First-principles data

| Compound | Symmetry | System | Functional | Remark | Result |
|---|---|---|---|---|---|
| tetragonal ScInAl2N4 | #123 | - | r2SCAN | doubtful | hole mass (harmonic mean over directions) 0.568 m_e |
| orthorhombic NbCu2CoAl2 | #51 | ε_[010] = +2%, uniaxial | r2SCAN | - | lattice constant a 4.181 Å; lattice constant b 2.901 Å; lattice constant c 12.94 Å; density 7.043 g/cm³; mean distance to the nearest neighbour 2.489 Å; shortest distance from Cu to its first shell of neighbours 2.445 Å |